1. Sr3Ru8Ge8 (C222), no spin: r2SCAN meta-GGA formation enthalpy -0.36 eV/atom
2. C15 Ni$_2$Ca: DFT (PBE) net spin moment 0.00 μ_B/atom
3. SnPb$_2$F$_6$ (P3): r2SCAN meta-GGA net spin moment 0.00 μ_B/atom
4. Pm$_4$Sr$_2$H$_2$O$_7$ (C2/m): r2SCAN meta-GGA (remark: 4f moments left out) net spin moment 0.00 μ_B/atom
5. pure-silica chabazite (SiO2) (R-3m): DD-RSH-CAM calculated bandgap difference (lowest direct − fundamental, DD-RSH-CAM) 0.01 eV
6. PbFCl-type EuBrF (P4/nmm): r2SCAN meta-GGA (remark: the magnetic order is undecided) largest atomic magnetic moment 6.78 Bohr magnetons, volume magnetization μ$_{0M}$ 1.26 T, energy of the lowest non-ferromagnetic order relative to the ferromagnetic state 0.0 meV per magnetic atom
7. PtLaB (I4$_1$md): r2SCAN meta-GGA density ρ 10.16 g/cm³, E$_{compound}$ − E$_{competing}$ phases 312 meV atom⁻¹, E$_{coh}$ 5.96 eV/atom, density of states at the Fermi level 0.51 per eV per atom
8. Al$_5$Ni$_8$Li$_5$O$_{18}$ (Pm): r²SCAN+U density ρ 4.84 g/cm³, E$_{compound}$ − E$_{competing}$ phases 37 meV atom⁻¹
9. Gd2Cl3 (C2/m): r2SCAN meta-GGA formation enthalpy -2.13 eV/atom
10. SrLi$_2$RbH$_5$ (P4/mmm): DFT (PBE) formation enthalpy -0.36 eV/atom
11. LaIrPH (P4/nmm): r2SCAN meta-GGA density ρ 9.17 g/cm³, E$_{coh}$ 5.25 eV/atom, density of states at the Fermi level 0.20 per eV per atom
12. Pt$_2$Hf$_6$O (I4/mmm): r2SCAN meta-GGA calculated electronic band gap 0.00 eV